DFT results

When Sb<sub>4</sub>SeS (space group P-3m1) is calculated with PBE+D3(BJ) (remark: doubtful), the N(E) within ~0.4 eV of E<sub>F</sub> is 0.443 states/eV per atom. We ran DFT-PBE on HfCoNiSi<sub>2</sub> (space group F222) (F222 configuration) and found that its N(E) within ~0.4 eV of E<sub>F</sub> is 0.654 states/eV per atom and its total energy with respect to the I-4m2-ordered phase is -5.743 meV atom⁻¹.